DFT results

Formula	Space group	Case	Method	Remark	ΔEf [eV]
magnesium palladium arsenide (Mg2Pd3As2)	C2/m	neutral vacant arsenic site (Va_As), 28-site supercell, all Δμ = 0 relative to the elemental phases	HSE06	doubtful: it includes the strain energy of another functional's geometry	1.21
Ga3B5N4As4	Cm	neutral As-on-Ga antisite (next to 2 N), 32-atom cell, from the pure elements	PET-MAD-S 1.6 (machine-learned potential)	-	1.44
Ag3SeF2	Immm	neutral interstitial helium (He_i), 30-site supercell, all Δμ = 0 relative to the elemental phases	SOGGA11	doubtful: it includes the strain energy of another functional's geometry	2.00
potassium vanadium sulfide (KV5S8)	C2/m	neutral vacant sulfur site (Va_S) (site 4 of 4), 28-site supercell, all Δμ = 0 relative to the elemental phases	PBEsol	doubtful: the cell, or its vacuum, may be too small for this result	2.06
Mo3WS4Te4	Pmm2	neutral vacant sulfur site (Va_S) (next to 3 Mo), 24-site supercell, all Δμ = 0 relative to the elemental phases	r2SCAN	doubtful: it includes the strain energy of another functional's geometry	3.13
Nb-Pt-Sn compound NbPt6Sn	P4/mmm	neutral interstitial hydrogen (H_i), 32-site supercell, all Δμ = 0 relative to the elemental phases	HSE06	doubtful: it includes the strain energy of another functional's geometry	0.91
indium gallium antimonide (In3GaSb4)	C2	neutral vacant indium site (Va_In) (site 2 of 2), 24-site supercell, all Δμ = 0 relative to the elemental phases	r2SCAN	-	0.71
Zn4Be2SeTe5	Cm	neutral vacant zinc site (Va_Zn) (site 3 of 4), 36-site supercell, all Δμ = 0 relative to the elemental phases	HSE06	doubtful: it includes the strain energy of another functional's geometry	2.91
Al6GaP6As	R3m	neutral antisite arsenic on the phosphorus sublattice (As_P) (site 6 of 6), 42-site supercell, all Δμ = 0 relative to the elemental phases	PET-OMat-S (machine-learned potential)	-	0.32
Mn-Co-Sn compound MnCo2Sn	P4/mmm	neutral antisite cobalt on the manganese sublattice (Co_Mn), 32-site supercell, all Δμ = 0 relative to the elemental phases	PET-OMat-S (machine-learned potential)	-	0.72
Bi2Se3	P-1	neutral Cu interstitial, 30-atom cell, Bi-rich	PBEsol	-	0.68
TiLiNO	Pmmn	neutral vacant oxygen site (Va_O), 32-site supercell, all Δμ = 0 relative to the elemental phases	PBEsol	-	5.51
Cs-Cu-Bi compound Cs5CuBi2	R-3m	neutral vacant bismuth site (Va_Bi), 32-site supercell, all Δμ = 0 relative to the elemental phases	WC	doubtful: it includes the strain energy of another functional's geometry	2.93
Ge2Si7C	R3m	neutral vacant silicon site (Va_Si) (site 1 of 7), 30-site supercell, all Δμ = 0 relative to the elemental phases	PET-OMat-S (machine-learned potential)	-	2.20
Sc4CNSe2	P2/m	neutral antisite nitrogen on the carbon sublattice (N_C), 32-site supercell, all Δμ = 0 relative to the elemental phases	r2SCAN	-	-1.87
indium gallium aluminum antimonide (InGa5AlSb7)	Cm	neutral vacant antimony site (Va_Sb) (site 5 of 7), 42-site supercell, all Δμ = 0 relative to the elemental phases	PBEsol	doubtful: it relaxed to a cell whose proportions differ from the given one's by over 8%	1.56